HSE06 hybrid DFT gives a chromium substitutional on gallium in gallium arsenide (GaAs) (charge -1, spin 2, about Cs symmetry, nucleus: As with 3 Ga at 2.41 to 2.43 Å and 1 Cr at 2.51 Å, 2.51 Å from the atom with the most spin) (remark: the isotropic part lacks core polarization; in a test radical the isotropic part was over 25% off the all-electron value) an A_iso(⁷⁵As) of -15.2 MHz and an axial hyperfine interaction parameter b for ⁷⁵As (where A∥ = a + 2b) of -2.92 MHz.